## NaAgF2 [C2/m], (100) facet, 13.6 Å thin film
r2SCAN results
surface formation energy: 0.3 J/m²

## RbAuC2 [P4/mmm]
PBEsol results
calculated minimum vertical band gap: 2.015 eV